Calculated properties

α-alumina, (Y_Al + Zn_Al) complex, charge +1, spin 1, about C1 symmetry, nucleus: O with 3 Al at 1.89 to 2.11 Å, with the most spin / DD-PBE0 on HSE06 geometries / ¹⁷O hyperfine coupling (Axx + Ayy + Azz)/3: -28.2 MHz / anisotropic ¹⁷O hyperfine coupling constant b (A∥ = a + 2b): -60.9 MHz / electric quadrupole interaction constant eQV_zz/h of O-17: -13.2 MHz / Voronoi spin population of the atom: 0.784 electrons
w-aluminum nitride, (Ga_Al + H_i) complex, charge 0, spin 1/2, about Cs symmetry, nucleus: Ga with 4 N at 1.94 to 1.95 Å, part of the defect, 2.46 Å from the atom with the most spin / PBEsol on HSE06 geometries (remark: this charge is never the stable one; the isotropic part lacks core polarization) / ⁶⁹Ga isotropic hyperfine coupling: 21.1 MHz / b(⁶⁹Ga) (axial hf term, A∥ = a + 2b): 1.56 MHz
amorphous SiO2 with 4.1 OH/nm², band of the O-H stretch of hydrogen-bonded OH bonded to Si (the lower in wavenumber of 2 such; one mode per cell) at the reacting site before the step O-H* + SiMe3(OEt) → O-SiMe2(OEt)* + CH4, in-plane cell area of 1.5 nm² / PBEsol (remark: not checked against measurements; one small patch, and a learned potential made the glass; rough, from few k-points) / in-plane IR intensity per cell (x + y): 2600 km/mol
intermediate in the aqueous cleavage of the Si-O bond of Si((CH2)3NH2)(OH)2-OSiH3 (a cluster model of a low-k film or a silane's monolayer) by H3PO4, 3 further explicit waters, etchant at 1 mol/L, associative path; at this point: adduct / ωB97M-V/SMD//B3LYP-D4 / Wiberg bond index of the Si–O bond to the leaving group: 0.57 / net atomic charge of the silicon centre from intrinsic atomic orbitals: 1.76 e / IAO charge on the leaving O: -1.04 e
3C-SiC [F-43m], W on Si's site, net spin 1 μB at charge +1 and 2 μB at charge 0 / r2SCAN (remark: from an extrapolated curve; such barriers missed their lab check, and real ones can be far lower) / electron capture barrier Eb (classical, CCD, initial charge state q = +1): 0.00 eV / Eb,p (classical, CC diagram, q = 0 before capture): 1.03 eV
non-crystalline In–Ga–Zn oxide with [In]:[Ga]:[Zn] = 1:3:2, Ga atom (bonded to 4 O; 3.61 Å from the defect) at an O vacancy holding one H (charge -1; as H on metal; the missing O was bonded to 2 Ga and 2 Zn; nearest metals Ga at 1.8 Å, Zn at 2.2 Å, Ga at 2.4 Å, Zn at 3.3 Å and Ga at 3.6 Å) / LAK on r2SCAN geometries (remark: such values missed their lab check; a learned potential made the glass; metals trap two of the electrons, and in HSE06 such forms are almost never as stable as charge +1) / ⁷¹Ga NMR quadrupolar coupling parameter C_Q: -19.7 MHz
diamond (carbon), Cl_C center, total spin moment of 2 μB in the -1 charge state and 1 μB in the -2 charge state / DD-r2SCAN / total mass-weighted distortion ΔQ (-1/-2): 0.53 amu^½ Å / maximum displacement of any atom between the q = -1 and q = -2 geometries: 0.06 Å
an extra W atom in hydrogenated amorphous carbon (a-C:H) with 36% H, Fermi level at mid-gap / r2SCAN (remark: not checked against measurements; the glass is a bond-switching model; no lower charge was tried; an electronic state is unsure) / equilibrium charge state: 0.00 e
breaking of the Ge-Sn bond in a cluster model of GeSn, GeH2(OH)-SnH3, on reaction with F⁻ in the aqueous phase, 3 more waters included explicitly, 1 mol dm⁻³ etchant, proceeds directly with no adduct / PBE0-D3(BJ)/SMD//B3LYP-D4 (remark: this method missed its lab check) / Gibbs energy of the first transition state relative to the separated reactants (Ge-F forms, Ge-O forms and Ge-Sn breaks, 25 °C): 107.6 kJ/mol / Gibbs free energy of the second transition state (H transfer) relative to the separated reactants at 25 °C: 123.4 kJ mol⁻¹
monoclinic P21/c HfO2 co-doped with Sr (3.12%) and W (3.12%) on the cation sublattice, fully relaxed Hf30SrWO64 supercell, one special quasi-random structure / r2SCAN (remark: not checked against measurements) / shortest axis of the pseudocubic unit cell: 5.129 Å / median of the three pseudocubic lattice parameters: 5.194 Å / long-axis lattice parameter of the pseudocubic cell: 5.299 Å
amorphous In-Ga-Zn oxide (In:Ga:Zn = 2:1:3), Zn atom (bonded to 5 O; 3.27 Å from the defect) at an O vacancy holding one H (charge -1; as H on metal; the missing O was bonded to 2 In and 1 Ga; nearest metals Ga at 2.0 Å, In at 2.4 Å, In at 2.4 Å, Zn at 3.1 Å and Ga at 3.1 Å) / r2SCAN (remark: not checked against measurements; a learned potential made the glass; it may ionize in a larger cell; metals trap two of the electrons, and in HSE06 such forms are almost never as stable as charge +1; includes a lasting rearrangement of the glass; without the cell's charged background, about 0.2 eV higher per unit of positive charge; with the core hole its sign may differ) / initial-state Zn 1s core-level binding energy shift relative to the Zn average in the defect-free film: -0.35 eV / initial-state chemical shift of the Zn 1s XPS binding energy from the same atom's defect-free value: -0.17 eV
amorphous InGaZnO4 cooled from the melt at 3 K/ps, O atom (bonded to 2 Ga and 1 Zn; 3.11 Å from the defect) at an O vacancy holding one H (charge -1; as H on metal; the missing O was bonded to 1 In, 1 Ga and 1 Zn; nearest metals Ga at 1.6 Å, In at 1.9 Å, Zn at 1.9 Å, Ga at 3.2 Å and In at 3.5 Å) / LAK on r2SCAN geometries (remark: such values missed their lab check; a learned potential made the glass; metals trap two of the electrons, and in HSE06 such forms are almost never as stable as charge +1; includes a lasting rearrangement of the glass; the sign means little, as η is near 1) / ¹⁷O C_Q: -4.70 MHz
β-Si3N4(0001) with 6.0 NH2 and 6.0 NH per nm², gain peak (mostly the C-H stretch of CH bonded to two C and Ru) in the infrared difference spectrum (after less before, reacting groups only, field normal to the surface, 20 cm-1 line width) of the step N-H* + RuCp2 → N-Ru(C5H5)* + CpH, 1.5 nm² cell / r2SCAN+rVV10 (remark: such values missed their lab check in r2SCAN+rVV10; the product may have lower forms) / ν̃_harm: 3211 cm⁻¹
TiCpCl3 adsorbed on Si/Ti-terminated C54-TiSi2(131) (axes a < b < c) / detailed balance with unit sticking on RPBE//rev-vdW-DF2 (remark: the same calculation in rev-vdW-DF2 missed its lab check on binding energies; some starts fell apart, so it may be short-lived) / log10(kd/s⁻¹) for desorption at 200 °C: 8.9 / log10(kd/s⁻¹) for desorption at 300 °C: 10.4 / log10(kd/s⁻¹) for desorption at 400 °C: 11.5
bulk AlAs (F-43m) in which 3.12% of the arsenic sites are occupied by tellurium (impurity density 6.8×10²⁰ cm⁻³), neutral dopants arranged periodically, fixed undoped r2SCAN cell, without spin-orbit interaction / r2SCAN (remark: the same calculation in HSE06 missed its lab check) / Fermi level position with respect to the valence band edge (EF − Ev): 2.121 eV / electron optical mass: 0.407 m_e / unscreened Drude plasma energy: 1.52 eV
TiB2 [P6/mmm], Pt migration by the interstitial mechanism / optB86b-vdW on r2SCAN geometries (remark: not checked against measurements; may not be converged with the cell's size) / transition-state solution energy of Pt, highest saddle, vs. elemental bulk Pt: 11.81 eV